Simulation summary

crystal & space group & system & functional & remark & result \\
\hline
Sc₂As & P-62m & (10-10) surface plane, 6.3 Å thin film & r²SCAN & - & average DOS within approximately ±0.2 eV of the Fermi level 1.056 states/eV per atom \\
HfTaB4 & P6/mmm & (11-20) surface, 4.7 Å film & r²SCAN & - & average DOS within approximately ±0.2 eV of the Fermi level 0.395 states/eV per atom \\
MgIn₈ & I4/mmm & - & WC & doubtful & average DOS within approximately ±0.2 eV of the Fermi level 0.404 states/eV per atom \\
Ag₄Cu & C2/c & - & HISS & - & average DOS within approximately ±0.2 eV of the Fermi level 0.206 states/eV per atom \\
Ti₃In & Fm-3m & - & PBEsol+SOC & - & average DOS within approximately ±0.2 eV of the Fermi level 1.369 states/eV per atom; largest local spin magnetic moment μ_spin 0.868 μ_B; max. abs. orbital moment on a single atom 0.013 μ_B \\
TiRh₅ & Cmmm & (100) surface plane, 7.6 Å thin film & r²SCAN & - & average DOS within approximately ±0.2 eV of the Fermi level 1.264 states/eV per atom \\
AuSn₄ & - & (001)-cut slab, ~10 Å thick, outermost Sn replaced by In & PBEsol & - & average DOS within approximately ±0.2 eV of the Fermi level 0.523 states/eV per atom \\
Ti₄CrN₅ & I4/mmm & - & r²SCAN & not the ground state & average DOS within approximately ±0.2 eV of the Fermi level 0.352 states/eV per atom; spin polarization near the Fermi level -12.87 %; largest local spin magnetic moment μ_spin 2.413 μ_B \\